Computed values

a free-standing (101) film of 6 cation layers cut from tetragonal (P42/nmc) Hf0.5Zr0.5O2, indexed on a 3.6 × 3.6 × 5.2 Å cell, Hf and Zr in alternate planes, with 2 H2O taken up on each face, doped with 2 La for Hf and 1 O vacancy per 45 Å² cell, dopants in the outermost cation layer at the face with the higher vacuum level before doping
functional: PBEsol on r2SCAN+rVV10 geometries
remark: the same calculation in r2SCAN+rVV10 missed its lab check; includes a lasting rearrangement of the host; the doped film is only metastable with the dopants in the middle
relative energy of La at this site vs. the film center (negative if more stable here): -0.513 eV per La

amorphous InGaZnO4 surface bearing 6.9 OH per square nanometre, etch step *Zn + *OH + HF(g) + NH3(g) → *Zn-F + H2O(g) + NH3(g) (HF turning OH into H2O, with NH3 as the proton's relay, with its F going to Zn), in-plane supercell area: 1.16 nm2
functional: HSE06-D3(BJ)//r2SCAN+rVV10
remark: not checked against measurements; a higher saddle may lie on the way; one patch of a glass that a learned potential made; the product is barely a minimum; the saddle covers only a later part of the step; the saddle covers only part of the step; the surface is metastable, as it has a lower form
activation energy of the reverse reaction, measured from the adsorbed products: 0.01 eV

Sc-doped wurtzite ZnO with Sc on 8.33% of cation sites and charge-compensating vacancies on 4.17% of cation sites, fully relaxed Zn42Sc4O48 supercell, one special quasi-random structure
functional: PBEsol
remark: the same calculation in r2SCAN+rVV10 missed its lab check
εxx^∞ (x ⊥ c): 4.67
high-frequency dielectric constant parallel to the c axis: 4.74

antiparallel bilayer of MoS2 sliding from AbA BaB to AbA CbC stacking, stacking listed bottom to top, anions in uppercase
functional: rev-vdW-DF2
remark: not checked against measurements; this method probably binds layers somewhat too strongly
layer-layer binding energy in the AbA BaB registry: 22.61 meV/Å^2
interlayer sliding barrier starting from the AbA BaB configuration: 22.66 meV per unit cell
sliding barrier per area (initial stacking AbA BaB): 2.616 meV/Å^2
barrier to interlayer slip out of AbA CbC stacking: 6.10 meV per unit cell

P21/c-Hf0.5Zr0.5O2, film constrained in plane to the (101) net of the polar phase, biaxially strained by -3%, own lowest-energy orientation, alloy modeled by one Hf16Zr16O64 SQS
functional: HSE06 on r2SCAN+rVV10 geometries
remark: not checked against measurements; the monoclinic phase is strongly distorted
film energy relative to the polar orthorhombic phase (Pca2_1) film: -42.6 meV per formula unit

reaction Ir(EtCp)(chd)* + O* → Ir(cyclo[C(CH2CH2)CHCHCHCH])(chd)* + OH* on Ir(100), chd: 1,3-cyclohexadiene
functional: r2SCAN+rVV10//rev-vdW-DF2
remark: the same calculation in rev-vdW-DF2 missed its lab check; an adsorbed state has a lower form, perhaps behind a barrier
activation barrier from reactants adsorbed at infinite separation: 1.00 eV

reaction SiCl* → Cl* + Si* on Ni-terminated δ-Ni2Si(100) (axes b < a < c) precovered with 3.8 SiCl per nm², periodic surface cell of 1.05 square nanometres
functional: rev-vdW-DF2
remark: this method missed its lab check on clean surfaces' barriers
forward activation barrier from the adsorbed reactant: 0.64 eV
reverse barrier height, Eb,rev, from products at infinite separation on the surface: 0.51 eV

(110) face of bare tantalum, ordered monolayer of the thiol C6H6S (R-SH → RS* + ½ H2, R = phenyl), 2-molecule cell, 3.72 molecules/nm²
functional: rev-vdW-DF2
remark: this kind of calculation missed its lab check; such tilts were far too large; a ring has leant over, and binds through its carbons; a packing with broken molecules is lower, so the layer may not last
average chain tilt angle with respect to the surface normal: 51.5 degrees

interstitial oxygen near the interface between SiO2 and Si(001), 0.4 Å deep in the Si from interface 1, bonds to 2 Si at charge +2 vs. 2 Si at charge -2
functional: HSE06
remark: one site in one model; one charge is only metastable; includes a wider rearrangement of the stack; the defect moves or rebonds away from this site; its depth differs with its charge; this method missed its lab check
vertical transition level relative to the Si valence band maximum, q = +2 → +1: 0.38 eV
structural relaxation energy after vertical charging, q = +2 to q = +1: 0.47 eV
configuration coordinate displacement ΔQ for the +2/+1 transition: 3.0 amu^½ Å

Fe-doped zinc-blende AlN (16.7% of cations replaced), fully relaxed Al40Fe8N48 supercell, one special quasi-random structure
functional: r2SCAN+rVV10
remark: not checked against measurements; an electronic state is unsure
a-axis lattice parameter: 4.395 angstrom

H at an interstitial site in amorphous In-Mg oxide (In:Mg = 5:1 at. ratio), 145-atom model no. 1, EF = E_CBM, chemical potential from ½H2
functional: HSE06 (relaxed in HSE06)
remark: a learned potential made the glass; the activation energy is too high, to judge by measurements on In-Ga-Zn oxides
sum of the lowest formation energy and the long-range migration barrier, charge +1: -0.08 eV

amorphous In-Ga oxide (In:Ga = 1:1), In atom (with a share of the trapped electrons; neighbours O at 2.12, 2.14, 2.20 and 2.25 Å; H at 1.80 Å; nearest metal In at 3.10 Å; 1.8 Å from the defect) at an O vacancy with one H 2.6 Å away (charge -1; as H on metal; the missing O was bonded to 2 In and 1 Ga; the metals nearest to the vacant site are Ga at 1.6 Å, In at 1.9 Å, In at 2.0 Å, Ga at 3.6 Å and In at 3.7 Å)
functional: HSE06 ΔSCF on r2SCAN geometries
remark: not checked against measurements; a learned potential made the glass; metals trap two of the electrons, and in HSE06 such forms are almost never as stable as charge +1; without the cell's charged background, about 0.2 eV higher per unit of positive charge
indium 3d core-level binding energy minus its mean value in the film without defects: -0.61 eV

unsupported (110) nanosheet comprising 6 cationic layers of t-Hf0.5Zr0.5O2 (P42/nmc), indices based on a 3.6 × 3.6 × 5.2 Å unit cell, layered Hf/Zr ordering, 2 adsorbed HF per face, 26 Å² surface cell
functional: r2SCAN+rVV10
remark: not checked against measurements; the bare film is only metastable; it may have no barrier to the lower form; sensitive to the arrangement of H; only metastable
change in ionization potential relative to the bare film (from the bulk VBM, averaged over both surfaces): -0.62 eV

amorphous In-Ga-Zn oxide (In:Ga:Zn = 1:3:6), O atom (bonded to 1 In, 1 Ga and 1 Zn; 3.43 Å from the defect) at an O vacancy (charge 0; the missing O was bonded to 1 In, 1 Ga and 2 Zn; nearest metals In at 1.6 Å, Ga at 1.9 Å, Zn at 2.1 Å, Zn at 2.1 Å and Zn at 3.5 Å)
functional: r2SCAN
remark: such values missed their lab check; a learned potential made the glass
oxygen-17 quadrupolar coupling C_Q: 3.20 MHz
asymmetry parameter of the nuclear quadrupole interaction: 0.62

first intermediate in the aqueous cleavage of the Si-O bond of Si(OSiH3)(OH)2-OSiH3 (a cluster model of SiO2) by water, 4 further explicit waters, in pure water, associative path; at this point: adduct
functional: ωB97M-V/SMD//B3LYP-D4
Wiberg bond index of the Si–O bond to the leaving group: 0.59
IAO charge on the central Si atom: 1.88 e
q_IAO(leaving O): -1.04 e

MgO [Fm-3m], substitutional Mn impurity at the Mg site (MnMg), net spin moment: 4 μB for charge +1, 5 μB for charge 0
functional: HISS
remark: such values missed their lab check
FWHM at 0 K of the luminescence from electron capture by a centre of charge +1: 0.91 eV
FWHM at 0 K of the luminescence from hole capture by a centre of charge 0: 0.77 eV

initial complex formed between TaF4I and HI in the gas phase before protolytic cleavage to TaF3I2 and HF, singlet state
functional: ωB97M-V//ωB97X-D3(BJ)
remark: not checked against measurements
relative enthalpy at 298 K (vs. separated reactants): -20.7 kJ/mol

amorphous In2O3, O atom (bonded to 4 In; 2.74 Å from the defect) at interstitial H (charge -1; as H on metal; nearest metals In at 1.9 Å, In at 2.7 Å, In at 2.9 Å, In at 3.1 Å and In at 3.2 Å)
functional: r2SCAN
remark: such values missed their lab check; a learned potential made the glass; usually not the lowest form at this charge
oxygen-17 quadrupolar coupling C_Q: -3.30 MHz
asymmetry parameter of the nuclear quadrupole interaction: 0.27

hydroxylated α-phase Al2O3(0001) at 15.3 bridging OH per nm², reaction O-SiH2(NEt2)* + H2O → O-SiH2(OH)* + HNEt2 (co-reactant's ligand exchange; following O-H* + SiH2(NEt2)2 → O-SiH2(NEt2)* + HNEt2; the grafted Si is bonded to one O of the surface), computational cell spanning 1.37 nm^2
functional: r2SCAN+rVV10
length of the newly formed Si–O bond in the product: 1.65 angstrom

AlN(0001) with F:Al(top) = 3:4, ligand transfer F* + Hacac → acac* + HF, which hands acac to a top Al atom (originally bonded to 3 N and 3 F), in-plane supercell area: 1.33 nm2
functional: transition-state theory on r2SCAN+rVV10
remark: this method missed its lab check on barriers; a bond has opened before the start, over an unknown barrier; the barrier may be largely the molecule's release from another site; the polar slab has an unscreened field; the products lie above the transition state
log10 of the unimolecular rate constant in s⁻¹ at 150 °C, adsorbed state to transition state: 7.0
log10 of the unimolecular rate constant in s⁻¹ at 250 °C, adsorbed state to transition state: 8.1
log10 of the unimolecular rate constant in s⁻¹ at 350 °C, adsorbed state to transition state: 8.9

clean β-Si3N4(0001) slab, Cl atom (bonded to Si, and to Si of the surface; Cl-Si 2.18 Å, Cl-surface Si 2.19 Å; one of 2 alike) of intact adsorbed Si2Cl6, coverage 0.67 × 10¹⁴ cm⁻²
functional: r2SCAN ΔSCF on r2SCAN+rVV10 geometries
remark: not checked against measurements; the surface is metastable, as it has a lower form; partly dissociated, with a bond stretched by over 18%; at best metastable, as a reacted form is lower
Cl 2p3/2 binding energy minus that of Cl bonded to Si in gaseous Si2Cl6: -0.49 eV
initial-state contribution to the Cl 2p3/2 core-level shift relative to Cl bonded to Si in gas-phase Si2Cl6: 0.99 eV
screening contribution to the Cl 2p3/2 binding energy shift with respect to Cl bound to Si in gaseous Si2Cl6: -1.48 eV

a layer of atomic N on the Ru(10-11) surface, 10.6 N atoms/nm²
functional: BEEF-vdW on rescaled rev-vdW-DF2 geometries
remark: the same calculation in rev-vdW-DF2 missed its lab check on pure metals; metastable, as a structure with two adatoms bonded lies lower
average N adsorption energy referenced to gaseous NH3 less 3/2 H2, negative if exothermic: 0.57 eV

an In vacancy near the interface of Al2O3 on As-terminated In0.5Ga0.5As(001), 8.4 Å into the In0.5Ga0.5As from interface 2, the lower As-terminated (001) face of In0.5Ga0.5As against Al2O3, at a site bonded to 4 As
functional: HSE06
remark: one site in one model; a broken-symmetry spin state
net spin magnetic moment in charge state -1: 0.00 μB
d_min(As–As) across the vacancy, q = -1: 3.35 angstrom
Hirshfeld spin on the main spin-bearing atom, As, q = -1: 0.51 μB

m-ZrO2, Hf–Ti complex (HfZr–TiZr), spin-1/2 center with charge -1 and roughly C1 symmetry
functional: HSE06
combined contribution of all hafnium atoms to the net spin magnetisation: 0.00 electrons
combined contribution of all oxygen atoms to the net spin magnetisation: 0.07 electrons
combined contribution of all titanium atoms to the net spin magnetisation: 0.90 electrons
combined contribution of all zirconium atoms to the net spin magnetisation: 0.02 electrons

alpha-quartz SiO2, C–K complex (C_Si–K_i), charge 0, spin 1/2, about C1 symmetry, nucleus: O with 1 C at 1.37 Å, 1 Si at 1.64 Å and 1 K at 2.48 Å, 1.37 Å from the atom with the most spin
functional: PBEsol on HSE06 geometries
isotropic ¹⁷O HFCC: -10.3 MHz
A_dip(¹⁷O) (A∥ = A_iso + 2A_dip): -15.9 MHz
oxygen-17 quadrupole coupling constant (QCC): -8.77 MHz
atomic spin population (Voronoi partitioning): 0.090 electrons

SiBr2Cl* → SiBrCl* + Br* on the Sc/Si-terminated ScSi(010) surface (lattice constants c < a < b)
functional: rev-vdW-DF2
remark: this method missed its lab check; the saddle has no imaginary mode on a rigid slab; the barrier may be too low, as DFT didn't follow the whole path
forward activation barrier from the adsorbed reactant: 0.01 eV

bond scission in adsorbed H2O2 to give 2 OH* on Pt(111)
functional: harmonic transition-state theory on rev-vdW-DF2
remark: this method missed its lab check on barriers
200 °C forward rate constant, log10(k/s⁻¹): 11.1
300 °C forward rate constant, log10(k/s⁻¹): 11.4
400 °C forward rate constant, log10(k/s⁻¹): 11.6
log10 of the reverse reaction rate per site in s⁻¹ at unit coverages and 300 °C: -1.6
log10 of the reactive uptake coefficient per gas-surface collision at T = 300 °C: -0.3

bixbyite Y2O3, substitutional Al impurity at the Y site (AlY), charge +2, spin 1, on the Y site with 6 O at a mean 2.28 Å, about C2 symmetry, nucleus: O with 3 Y at 2.24 to 2.34 Å, with the most spin, mean of 2 alike
functional: PBEsol on HSE06 geometries
isotropic ¹⁷O HFCC: -10.4 MHz
A_dip(¹⁷O) (A∥ = A_iso + 2A_dip): -42.0 MHz
oxygen-17 quadrupole coupling constant (QCC): -9.61 MHz
atomic spin population (Voronoi partitioning): 0.573 electrons

rhombohedral perovskite LaAlO3, Mg–N complex (MgAl–NO), charge +2, atom: Al with 4 O at 1.72 to 1.96 Å and 1 N at 1.84 Å, 1.8 Å from the defect
functional: r2SCAN ΔSCF
remark: such values missed their lab check, which had only other elements
binding-energy shift of the Al 2p photoemission peak from its position in the defect-free material: 0.18 eV
initial-state term of ΔEB(Al 2p) (defective minus perfect crystal): 0.20 eV
final-state relaxation contribution to the Al 2p BE shift from the perfect-lattice value: -0.02 eV

WH2(O)Cl2 + BH3 → WH3(O)Cl + BH2Cl (gas-phase ligand exchange)
functional: collision-limit rate theory on ωB97M-V//ωB97X-D3(BJ)
remark: not checked against measurements; no saddle was found, and the real rate may be far lower
upper bound on log₁₀(k∞/k_coll) at 100 °C: -0.1
upper bound on log₁₀(k∞/k_coll) at 200 °C: -0.1
upper bound on log₁₀(k∞/k_coll) at 300 °C: -0.1
upper bound on log₁₀(k∞/k_coll) at 400 °C: -0.1

monoclinic HfO2, Sn–O complex (Sn_Hf–O_i), spin-1/2 center with charge -1 and roughly C1 symmetry
functional: DD-PBE0 on HSE06 geometries
remark: this charge is never the stable one
combined contribution of all hafnium atoms to the net spin magnetisation: -0.04 electrons
combined contribution of all oxygen atoms to the net spin magnetisation: 1.04 electrons
combined contribution of all tin atoms to the net spin magnetisation: 0.00 electrons

the aqueous cleavage of the Sn-O bond of Sn(OH)3-OZn(OH)(H2O)2 (a cluster model of an oxide of In, Ga, Zn or Sn, such as IGZO or ITO) by oxalic acid, 3 further explicit waters, etchant at 1 mol/L, a path on which the metal first binds the new group
functional: r2SCAN-D4/SMD//B3LYP-D4
remark: this method missed its lab check; includes the metal's uptake of water; the metal may hold too few waters; forms with a further bridge, which can be much lower, were left out
Gibbs free energy of association of the separated reactants into the reactant complex at 25 °C: -138.3 kJ/mol
first transition-state free energy referenced to the reactants at infinite separation (tin–oxygen bond formation, 25 °C): -129.3 kJ/mol
Gibbs energy change at 25 °C from the separated reactants to the first intermediate (bond uncleaved, metal bearing a new group other than water): -156.8 kJ/mol
G(TS2) − ΣG(isolated reactants) for the Sn–O bond-forming step at 25 °C: -133.9 kJ/mol
G_rel of intermediate 2 after coordination of a new non-water ligand to the metal and before bond cleavage (25 °C, reference: separated reactants): -196.7 kJ/mol
Gibbs energy of the third transition state relative to the separated reactants (Sn-O forms, Sn-O breaks and H transfer, 25 °C): -118.6 kJ/mol